DFT results

Compound; Symmetry; System; Method; Remark; E_surf [J/m^2]
hexagonal Nb2Mn3Be (0001); P6_3/mmc; -; r²SCAN; -; 2.84
Sn2TeS; R-3m; (10-11) surface; r2SCAN+rVV10; perhaps lowered by a distortion; 0.28
BaTaO3; Pm-3m; (310) surface; GGA-PBEsol; -; 1.29
BaTeO3; P21/m; (001) surface; r²SCAN; -; 0.21
trigonal Zr9CoPd9Pb8Bi (2-1-11); P31m; -; r²SCAN; -; 1.44
orthorhombic Ir2WO6 (120); Pna2_1; -; r²SCAN; -; 1.84
orthorhombic LiO3 (121); Imm2; -; r²SCAN; may be polar; 0.32
rhombohedral Mn6TeO12 (11-20); R-3; -; r²SCAN; -; 0.70
CuNb2Br2F12; P-1; (01-2) surface; r2SCAN+rVV10; -; 0.17
trigonal LiYZn2S4 (01-12); P-3m1; -; r2SCAN+rVV10; -; 0.57
cubic Ba2PaVO6 (100); Fm-3m; -; r²SCAN; -; 1.12
AlPS4; I222; (001) surface; r2SCAN+rVV10; -; 0.13
monoclinic V8GaC4 (100); C2/m; -; r²SCAN; -; 2.70
tetragonal BaMnSb2 (105); I4/mmm; -; r²SCAN; -; 0.52
monoclinic MgB12H9 (111); C2; -; r²SCAN; may be polar; 0.59
MoMnC; P2/m; (110) surface; r²SCAN; -; 2.13
hexagonal Mn6Si2B (11-20); P-62m; -; r²SCAN; -; 1.94
orthorhombic LiInSnSe4 (011); I2_12_12_1; -; r²SCAN; -; 0.37
AgCuFeAlTe4; Pmm2; (100) surface; r2SCAN+rVV10; -; 0.46
Cs2SrAu2Bi2; I41/amd; (103) surface; r2SCAN+rVV10; perhaps lowered by a distortion; 0.33
MnTe2; P-3m1; (0001) surface; r²SCAN; -; 0.09
FeBe3H4; P-43m; (310) surface, no spin; GGA-PBEsol; -; 0.94
cubic NaCdBi (331); F-43m; -; r2SCAN+rVV10; -; 0.56
monoclinic Sr2HfS4 (011); P2_1/c; -; r2SCAN+rVV10; -; 0.66